Calculated properties

DFT-PBEsol gives a single F adatom on monolayer 1T-PtSe2 (remark: not checked against measurements) an adatom binding energy relative to the free atom (negative = bound) of -2.562 eV.
binary-encounter-Bethe (BEB) theory on G0W0 levels//ωB97X-D3(BJ) gives gaseous WCl5(thf) (name: pentachloro(tetrahydrofuran)tungsten) (remark: not checked against measurements) a Maxwellian EII rate coefficient at kT_e = 2 eV of 8.6e-16 m³/s, a Maxwellian EII rate coefficient at kT_e = 3 eV of 7.3e-15 m³/s, a Maxwellian EII rate coefficient at kT_e = 5 eV of 4.8e-14 m³/s and a Maxwellian EII rate coefficient at kT_e = 10 eV of 2.5e-13 m³/s.
LAK on r2SCAN geometries predicts that an O atom (bonded to 1 In and 3 Zn; 3.29 Å from the defect) at an O vacancy with one H 2.0 Å away (charge -1; as H on metal; the missing O was bonded to 1 In and 3 Zn; the metals nearest to the vacant site are In at 1.6 Å, Zn at 1.9 Å, Zn at 2.1 Å, Zn at 2.6 Å and Zn at 3.3 Å) in amorphous In-Zn oxide (In:Zn = 1:1) (remark: such values missed their lab check; a learned potential made the glass; it may ionize in a larger cell; metals trap two of the electrons, and in HSE06 such forms are almost never as stable as charge +1) has a nuclear quadrupole coupling constant C_Q of ¹⁷O of 2.85 MHz.
rev-vdW-DF2//r2SCAN+rVV10 gives the ligand transfer F* + HCl → Cl* + HF, which hands Cl to a top Hf atom (originally bonded to 6 F) on amorphous HfOF2 model (in-plane supercell area: 1.39 nm2) (remark: not checked against measurements; one site of one small amorphous model) an energy of adsorption before the reaction step (negative if bound) of -0.48 eV, a ΔE_rxn (separated reactants → separated products) of 0.27 eV, a reaction energy from the separated reactants to the adsorbed products, before desorption of 0.04 eV and a desorption energy of the product molecule of 0.22 eV.
ωB97M(2) with measured sublimation enthalpies predicts that the gas–solid reaction Co(CH2CHCH2)(CO)3(g) + 6 H2O(g) → Co(s) + 3 CO2(g) + 3 CO(g) + 17/2 H2(g), written per Co(CH2CHCH2)(CO)3 molecule (remark: the same calculation in ωB97M-V missed its lab check) has a ΔH_298K for the reaction of 5.90 eV.
ωB97M-V/SMD//B3LYP-D4 gives Si–H bond cleavage by water, assisted by aqueous NH3, in Si(SiH3)(OH)2-H (a cluster model of Si) (3 extra explicit H2O, [etchant] = 1 M, associative pathway) (remark: this method missed its lab check) a gas-phase electronic contribution to ΔG‡ at 25 °C of -0.8 kJ mol⁻¹, a continuum solvation component of the Gibbs free energy barrier at 25 °C of 14.5 kJ mol⁻¹, a zero-point energy contribution to the Gibbs free energy of activation at 25 °C of -0.5 kJ mol⁻¹, a thermal enthalpy contribution to ΔG‡ at 25 °C of -3.0 kJ mol⁻¹ and an entropic contribution (−TΔS‡) to the Gibbs free energy of activation at 25 °C of 59.0 kJ mol⁻¹.
LAK on r2SCAN geometries predicts that an O atom (bonded to 1 In, 1 Ga and 2 Zn; 3.12 Å from the defect) at an O vacancy (charge +2; the missing O was bonded to 1 In and 2 Zn; nearest metals Zn at 2.0 Å, In at 2.2 Å, Zn at 2.4 Å, Ga at 2.7 Å and Ga at 2.7 Å) in amorphous InGaZnO4 (remark: such values missed their lab check; a learned potential made the glass) has a nuclear quadrupole coupling constant C_Q of ¹⁷O of -2.22 MHz.
rev-vdW-DF2 gives a single Pd adatom on bare monoclinic ZrO2(-111) (remark: the same calculation in r2SCAN+rVV10 missed its lab check on metal adatoms) an adatom binding energy relative to the free atom (negative = bound) of -2.074 eV.
LC-ωPBE-D3(BJ)/SMD//B3LYP-D4 predicts that the cleavage of the Si–Si bond in the Si cluster model Si(SiH3)F2-SiH3 by aqueous OH⁻ (6 extra explicit H2O, [etchant] = 1 M, associative pathway) (remark: this method missed its lab check; the vibrations don't confirm a saddle) has an activation free energy at 25 °C (largest rise from the reactants or any earlier minimum) of 56.9 kJ mol⁻¹ and a log10 of the pseudo-first-order Eyring rate constant per bond in s⁻¹ at 25 °C and 1 mol/L etchant of 2.8.
DFT (r2SCAN) predicts that an O atom (bonded to 3 In; 2.94 Å from the defect) at interstitial H (charge -1; as H on metal; nearest metals In at 1.9 Å, In at 2.7 Å, In at 2.9 Å, In at 3.1 Å and In at 3.2 Å) in In2O3 with an amorphous structure (remark: such values missed their lab check; a learned potential made the glass; usually not the lowest form at this charge) has a nuclear quadrupole coupling constant C_Q of ¹⁷O of 4.61 MHz and a quadrupole asymmetry parameter η of 0.53.
dielectric-dependent range-separated hybrid r2SCAN gives Fe on Hf's site in free-standing monolayer 1T-HfSe2 a stable defect charge q (EF = midgap) of -1 e, a highest thermodynamically stable charge state of 0.00 e and a lowest stable charge state of -2 e.
rev-vdW-DF2 gives an ordered monolayer of the thiol C8H18S (R-SH → RS* + ½ H2, R = octyl) on bare θ-TaN(0001), ending in Ta (5.38 molecules per nm², 2 per cell) (remark: not checked against measurements; the uncoated surface has a lower, rebuilt form) a reaction energy per molecule relative to the uncoated surface and gas-phase molecules (negative = favorable) of -3.29 eV and an energy change per unit area on reaction of the gas with the uncoated surface (negative if energy is released) of -17.7 eV/nm².
PBE0-D4//rev-vdW-DF2 predicts that gaseous Ga2(C7H10F6NO2)2(Me)4 in the saturated vapor over solid Ga2(C7H10F6NO2)2(Me)4 (C7H10F6NO2 has SMILES COCCNCC([O-])(C(F)(F)F)C(F)(F)F) (hypothetical P21/c molecular crystal with 2 formula units in the primitive cell, packing taken from the In analog) (remark: the same calculation in rev-vdW-DF2 missed its lab check on differences between like compounds; melting and decomposition are ignored; this method overstates metal-organics' vapor pressures, on average over tenfold; the molecule's bonds changed as the crystal relaxed, so its structure may be wrong; the molecule's bonding changes as it leaves the crystal) has a mole fraction at T(P_vap = 1 Torr) of 8.6e-08.
ωB97X-D3(BJ) gives the transition state of the gas-phase protolysis CrO2Cl2 + HN(CH3)2 → CrO2(N(CH3)2)Cl + HCl (on the S = 0 spin surface) a forming H–Cl bond length of 1.60 angstrom and a Mayer bond order of the incipient H···Cl bond of 0.56.
HSE06 on r2SCAN geometries predicts that a Ga atom (neighbours O at 1.82, 1.85 and 1.93 Å; nearest metal Ga at 2.61 Å; 3.27 Å from the defect) with the most spin in its sphere at an O vacancy holding one H (charge 0; as H on metal; the missing O was bonded to 3 Ga; nearest metals Ga at 1.5 Å, Ga at 2.0 Å, Ga at 3.0 Å, Ga at 3.2 Å and Ga at 3.3 Å) in Ga2O3 with an amorphous structure (remark: not checked against measurements; a learned potential made the glass; this method's Ga and In couplings were 30 to 70% too small in two measured radicals; the isotropic part lacks core polarization; this form is never the stable one in HSE06) has a Fermi contact term of the ⁶⁹Ga nucleus of 2063 MHz, a smallest-magnitude principal value of the ⁶⁹Ga hyperfine tensor of 1992 MHz, an intermediate-magnitude principal component of the gallium-69 hyperfine interaction of 1995 MHz and a principal value of A(⁶⁹Ga) with the largest magnitude of 2201 MHz.
LDA on r2SCAN+rVV10 geometries gives Hf-doped 180° (010) domain wall (Hf on the Zr site) in the polar orthorhombic Pca2_1 phase of Hf0.5Zr0.5O2 (tetragonal pattern unchanged across the wall, polar layers unshifted, cations ordered in alternating planes ⊥ c, charge q = 0, defect position (0.5, 0, 0.5) in nonpolar parent-cell coordinates, wall area 53 Å²/defect, non-crossing wall motion (each O stays in its own cation tetrahedron)) (remark: not checked against measurements; may be far too low, as this method favours a form midway through the step) an easier-direction activation barrier for a domain-wall step across the defect of 0.105 eV, a barrier to the wall stepping through the defect in the less favorable direction of 0.138 eV and a DW migration barrier, defect-free, same wall area of 0.080 eV.
optB88-vdW//rev-vdW-DF2 gives an adlayer of dmbd on Al/Ru-terminated RuAl(110) (1.77 nm² cell, dmbd: 2,3-dimethylbutadiene) (remark: not checked against measurements) a mean energy of adsorption per adsorbed species at 0.6 nm⁻² (more negative = stronger binding, zero = unbound) of -2.18 eV, a mean energy of adsorption per adsorbed species at 1.1 nm⁻² (more negative = stronger binding, zero = unbound) of -2.19 eV, a mean energy of adsorption per adsorbed species at 1.7 nm⁻² (more negative = stronger binding, zero = unbound) of -2.09 eV, a mean energy of adsorption per adsorbed species at 2.3 nm⁻² (more negative = stronger binding, zero = unbound) of -2.08 eV and a mean energy of adsorption per adsorbed species at 3.9 nm⁻² (more negative = stronger binding, zero = unbound) of -0.88 eV.
DD-PBE0 on HSE06 geometries predicts that antisite Si on the C sublattice neighboring Al incorporated on the Si sublattice in 4H-silicon carbide [P63mc] (4H polytype, charge 0, spin 1/2, on the quasi-cubic site of C and the quasi-cubic site of Si, about C3v symmetry, nucleus: Al with 3 C at 1.93 Å and 1 Si at 2.36 Å, part of the defect, 2.36 Å from the atom with the most spin) has a ²⁷Al quadrupolar coupling constant of 18.9 MHz and a N↑ − N↓ in the atom's Voronoi cell of 0.118 electrons.
HSE06 ΔSCF gives a Hf atom (bonded to 7 O at 1.96 to 2.40 Å; 0.3 Å into the amorphous SiO2 from the SiO2/HfO2 interface nearest the channel's lower face) in a stack of HfO2/SiO2/strained-Si0.5Ge0.5(001) stack (Si in-plane lattice parameter) (remark: atoms' shifts narrowly missed their lab check; one small model of the interface; the alloy is an ordered stand-in; a final state kept from drawing electrons into an empty level; the frozen core made Hf's shifts 21% too large in test molecules; includes this model's interface dipole) a ΔEB(Hf 4f) referenced to the average line position inside the a-HfO2 layer of 0.05 eV.
DD-PBE0 on HSE06 geometries predicts that Ta incorporated on the Hf sublattice neighboring Mg incorporated on the Hf sublattice in hafnium oxide [Pca21] (charge 0, spin 1/2, about C1 symmetry, nucleus: Hf with 7 O at 2.01 to 2.24 Å, 2.24 Å from the atom with the most spin) (remark: this charge is never the stable one; the electron may be partly the host's own; the isotropic part lacks core polarization) has an A_iso(¹⁷⁷Hf) of -15.3 MHz and an axial part (A∥ − A_iso)/2 of the ¹⁷⁷Hf hyperfine tensor of -0.69 MHz.
r2SCAN+rVV10 gives Nb substituting for Ti at the 180° domain wall on (100) in tetragonal BaTiO3 (biaxially clamped to SrTiO3 along a and b, defect charge state +1, located at (0.5, 0.5, 0.5) of the paraelectric parent cell, periodic wall area 65 Å² per defect, wall moved without bending) (remark: not checked against measurements; uncorrected for its images' field, which can attract the wall) an easier-direction activation barrier for a domain-wall step across the defect of 0.245 eV and a barrier to the wall stepping through the defect in the less favorable direction of 0.245 eV.
optB88-vdW//rev-vdW-DF2 predicts that the reaction CH3CHCH2* → CH3CCH2* + H* on Al-terminated Ni2Al3(10-11) (remark: the same calculation in rev-vdW-DF2 missed its lab check) has an ETS − EIS, with the adsorbed reactant as initial state of 1.24 eV and an ETS − E(gas-phase reactant) of -0.40 eV.
DFT (LDA) predicts that Be-Sn co-doped wurtzite AlN with 8.33% Be and 8.33% Sn on the cation sites (stress-free, single Al40Be4Sn4N48 special quasirandom structure, collective polarization reversal through the hexagonal-BN-like intermediate) (remark: not checked against measurements) has a ΔEsw (switching barrier) of 226.4 meV per formula unit, an energy difference between the reversed and initial states at fixed dopant positions of 1.5 meV per formula unit and a spontaneous polarisation along c, taken as half the switched charge of 134.7 μC cm⁻².
rev-vdW-DF2 on r2SCAN+rVV10 geometries predicts that one Br atom on free-standing graphene with a four-atom hole (one C and its three neighbours) whose 6 rim atoms each carry one H (remark: r2SCAN+rVV10 missed the one such barrier measured; partly strain, at r2SCAN+rVV10's lattice constant) has an E(TS) − E(sheet) − E(free atom) for passage through the sheet of 0.51 eV, an energy at the penetration saddle point, ½ Br2 reference of 1.75 eV and a transition-state energy for passing through, relative to an adatom on the pristine sheet of 1.37 eV.